Calculated properties

At the r²SCAN level, Y2GeO5 (yttrium oxyorthogermanate) in Cmc2_1 (-1% (001) biaxial strain) shows a lowest ω_opt(Γ) (< 0 if imaginary) of 84.56 cm^-1, an average high-frequency dielectric constant of 3.760 and a directionally averaged long-wavelength refractive index of 1.939. Measurements on unstrained Y2GeO5 (phase not stated) find a refractive index of 1.848.